DFT results

When zirconium-doped GaAs (F-43m) with a dopant concentration of 6.9×10²⁰ atoms/cm³ (3.12% of the gallium replaced) (neutral dopants arranged periodically, fixed undoped r2SCAN cell, without spin-orbit interaction) is calculated with LAK on r2SCAN geometries (remark: not checked against measurements), the mean position of the minority-spin Zr d resonance in the conduction band with respect to the valence band top is 2.24 eV, the lowest energy of the minority-spin Zr d-like level lying in the conduction band, measured from the valence-band maximum is 1.93 eV, the maximum energy of the minority-spin Zr d level within the conduction band above the VBM is 2.63 eV, the occupancy f of the Zr-d level in the CB (minority spin) is 0.0 % and the Zr-projected weight of the minority-spin Zr d level within the conduction band is 43 %.